Computed values

Formula & Symmetry & System & Theory & Remark & Result \\
\hline
SiMe3(NH2) adsorbed on hydroxylated α-Al2O3(0001), with 15.3 bridging OH per nm² & - & intact molecule, surface coverage 0.73 nm^-2 & r²SCAN+rVV10 & - & smallest H-acceptor separation among adsorbate-donated N-H···O hydrogen bonds 1.90 Å; largest change in N–H bond distance upon adsorption 0.016 Å; largest change in Si–N bond distance upon adsorption 0.012 Å \\
beta-Si$_{3}$N$_{4}$ & - & Ag$_{i}$, total magnetic moment 1 μB for q = 0 and 0 μB for q = -1 & DFT-HSE06 & - & ε(-/0) − E$_{v}$ 4.67 eV; E$_{c}$ − ε(-/0) 1.09 eV \\
non-crystalline In-Zn oxide of metal composition In:Zn = 1:1 & - & In atom (bonded to 4 O; to 5 O without the defect; 2.71 Å from the defect) at an O vacancy (charge +2; the missing O was bonded to 4 In; nearest metals In at 1.8 Å, In at 2.3 Å, In at 2.7 Å, In at 2.7 Å and In at 3.4 Å) & HSE06 on r²SCAN geometries & such values missed their lab check, which had only other elements; a learned potential made the glass; the structure isn't a minimum in HSE06; includes a lasting rearrangement of the glass & ¹¹⁵In NMR quadrupolar coupling parameter C_Q -164 MHz \\
Ag–Au pair (neutral atoms, isolated) & - & lowest electronic state identified & scalar-relativistic r²SCAN & - & energy of the highest occupied orbital at an internuclear distance of 0.4 Å -4.33 eV; energy of the highest occupied orbital at an internuclear distance of 0.45 Å -5.08 eV; energy of the highest occupied orbital at an internuclear distance of 0.5 Å -6.14 eV; energy of the highest occupied orbital at an internuclear distance of 0.6 Å -5.92 eV; energy of the highest occupied orbital at an internuclear distance of 0.7 Å -6.18 eV; energy of the highest occupied orbital at an internuclear distance of 0.8 Å -6.38 eV \\
non-crystalline In-Zn oxide of metal composition In:Zn = 1:3 & - & Zn atom (bonded to 4 O; 3.93 Å from the defect) (the higher in coupling of 2 such) at an O vacancy holding one H (charge +1; as H on metal; the missing O was bonded to 1 In and 3 Zn; nearest metals Zn at 1.9 Å, Zn at 1.9 Å, Zn at 2.5 Å, In at 2.7 Å and In at 3.3 Å) & DFT-r2SCAN & such values missed their lab check; a learned potential made the glass; the structure isn't a minimum in HSE06 & ⁶⁷Zn quadrupolar coupling constant C_Q 19.2 MHz; asymmetry parameter of the nuclear quadrupole interaction 0.89 \\
atomic Cl adsorbate/Mo(110) system & - & - & detailed balance with unit sticking on rev-vdW-DF2 & this method missed its lab check on binding energies & log10 k$_{des}$ (s⁻¹) at 200 °C -32.1; log10 k$_{des}$ (s⁻¹) at 300 °C -23.9; log10 k$_{des}$ (s⁻¹) at 400 °C -18.2 \\
dehydrated amorphous SiO$_{2}$ surface exposing strained silicon atoms and bearing 1.4 free OH groups per square nanometer & - & C atom (in C7H6O; bonded to H and 2 C; one of 5 alike) of reacted benzaldehyde (inserted into a surface Si-O bond), surface coverage 0.69 nm⁻² & r²SCAN ΔSCF on r²SCAN+rVV10 geometries & its lab check passed, but had no case like this; one small patch, and a learned potential made the glass; the surface is metastable, as it has a lower form; other products may be lower & BE(C 1s) relative to E$_{vac}$ of the surface prior to adsorption (single-line experimental calibration) 289.76 eV \\
InP:Se (F-43m, N_Se = 7.3×10²⁰ cm⁻³, 3.7% of P sites) & - & periodically arranged neutral impurities, cell dimensions from r2SCAN+rVV10 for the undoped crystal, no spin-orbit interaction & TASK on r²SCAN geometries & not checked against measurements & rms electron–impurity matrix element times supercell volume at momentum transfer 0.62 Å⁻¹, 0.83 eV from the band edge 83 eV Å³ \\
aqueous reaction H3PO4 + [Si(OH)3(OAl(OH)3)]⁻ → Si(OH)3(OP(O)(OH)2) + [Al(OH)4]⁻ & - & un-ionized molecules at 1 M in pure water, without explicit solvation & r²SCAN-D4/SMD//B3LYP-D4 & checked against only a few measurements & Δ$_{r}$G(25 °C) 33.8 kJ/mol \\
clean silicon (001) surface with a 2×1 reconstruction & - & reaction PH2C(CH3)3(g) → PHC(CH3)3* + H* (dissociative adsorption) at the two atoms of one dimer (bare Si and bare Si), surface cell area 2.36 nm² & r²SCAN+rVV10 & - & zero-point vibrational energy (ZPVE) correction to the barrier height, measured from the adsorbed state -0.11 eV; difference in zero-point energy between the transition state and the separated reactants -0.06 eV; ZPE contribution to the adsorption energy of the precursor state before reaction 0.05 eV; change in zero-point energy from the separated reactants to the product 0.01 eV \\
loss of one Cl atom from adsorbed Al(C$_{2}$H$_{5}$)Cl to the Al/Rh-terminated RhAl(110) surface, leaving Al(C$_{2}$H$_{5}$)* and Cl* & - & - & harmonic transition-state theory on r²SCAN+rVV10//rev-vdW-DF2 & the same calculation in rev-vdW-DF2 missed its lab check on barriers & 200 °C forward rate constant, log10(k/s⁻¹) 12.4; 300 °C forward rate constant, log10(k/s⁻¹) 12.5; 400 °C forward rate constant, log10(k/s⁻¹) 12.5; log10 of the reverse rate constant in s⁻¹ at 300 °C, per site at unit coverages 11.5 \\
oxygen vacancy in amorphous mixed Ga–Zn oxide, metal ratio Ga:Zn = 5:1 & - & sample average, E$_{F}$ set to the CBM, μ = ½E(O$_{2}$) & DFT-r2SCAN & a learned potential made the glass; not checked against measurements & combined formation (lowest) and long-range migration energy, E$_{f}$ + E$_{b}$, in the +2 charge state 4.79 eV \\
gaseous bis(cyclopentadienyl)dimethyltitanium (TiCp2Me2) & - & C atom (bonded to 3 H and Ti; one of 2 alike), isolated gas-phase molecule & r²SCAN+rVV10 & - & C-H bond distance 1.09 Å; C-Ti bond distance 2.16 Å \\
MoSi2-type Ti2Pd & I4/mmm & - & r²SCAN + Boltzmann transport with electron-phonon scattering & this method missed its lab check & phonon-limited electrical resistivity along a at 295 K 13.7 μΩ-cm; electron-phonon resistivity at 295 K along [001] 19.7 μΩ-cm; phonon-limited resistivity 3/Tr(σ) at 295 K 15.2 μΩ-cm; electron mean free path λ at 295 K, from the ρλ product and the phonon-limited resistivity 7.31 nm \\
amorphous 5:1:3 indium-gallium-zinc oxide & - & O atom (bonded to 2 In and 2 Zn at 1.99 to 2.18 Å), non-defective cell, melt-quench realization 1 & HSE06 on r²SCAN geometries & such values missed their lab check; a learned potential made the glass & ¹⁷O quadrupolar coupling constant C_Q -1.95 MHz \\
SiBr$_{3}$Cl* → SiBr$_{2}$Cl* + Br* on the Si-terminated TaSi$_{2}$(10$\bar{1}$2) surface & - & - & RPBE//rev-vdW-DF2 & the reactant is unbound in this method, so this means little & energy barrier for the surface reaction from the adsorbed initial state 0.58 eV \\